DFT results

## alpha-quartz SiO₂ [P3₂21, no. 154], vacancy on the O sublattice adjacent to a F-for-O substitution, charge 0, spin 1/2, about C1 symmetry, nucleus: Si with 3 O at 1.62 to 1.63 Å and 1 Si at 2.40 Å, 2.4 Å from the atom with the most spin
HSE06 hybrid DFT results
remark: the isotropic part lacks core polarization
²⁹Si HFC A_xx (principal value of smallest magnitude): -234 MHz
intermediate-magnitude principal value of the ²⁹Si hyperfine tensor: -236 MHz
²⁹Si HF tensor principal value A_ii (largest in magnitude): -271 MHz